| formula | functional | remark | breaking F-Si bond distance at the TS [Å] | F-H bond length in the transition state (forming bond) [Å] | rigid-slab imaginary frequency at the first-order saddle point, given as a positive number [1/cm] | net charge on the adsorbate at the saddle point (Bader partitioning) [e] | ZPE correction to E_a,fwd [eV] |
|---|---|---|---|---|---|---|---|
| reaction SiF* + H* → HF* + Si* on Mo/Si-terminated tetragonal MoSi2(110) | rev-vdW-DF2 | a lower path, on which other bonds change too, may exist | 2.05 | 1.26 | 1200 | -0.15 | -0.08 |